{"compound": "O vacancy near the amorphous HfO2/amorphous InGaZn4O7 interface", "system": "6.7 Å from interface 1 on the amorphous InGaZn4O7 side", "method": "DFT-r2SCAN", "remark": "one site in one model; one charge is only metastable; a lower structure may be missing; the same calculation in HSE06 missed its lab check", "transition level above valence band of amorphous InGaZn4O7 (+2/+1) [eV]": 3.19}
{"compound": "hydrogen interstitial close to the amorphous Al2O3/amorphous InGaZn4O7 interface", "system": "d = 1.7 Å from interface 2 into a-InGaZn4O7, bonding: 1 O (q = +1), 2 Zn (q = -1)", "method": "DFT-r2SCAN", "remark": "one site in one model; one charge is only metastable; its depth differs with its charge; the same calculation in HSE06 missed its lab check", "transition level above valence band of amorphous InGaZn4O7 (+1/0) [eV]": 4.16, "transition level above valence band of amorphous InGaZn4O7 (+1/-1) [eV]": 2.44}